First-principles data

Ti4GaGeN2 in P-6m2 by PET-OMat-S (machine-learned potential) => ΔHf -1.23 eV per atom